Crystal, Symmetry, Case, Functional, Result
FeMn2Pb3, Cmmm, in the Mn2FeSn3 lattice, DFT (r2SCAN), net magnetization 1.50 μB/atom
orthorhombic B3Ni4, -, under an applied pressure of 6 GPa, DFT-PBEsol, "near-Fermi-level density of states (DOS, window half-width ≈ 0.4 eV) 0.335 states/eV per atom"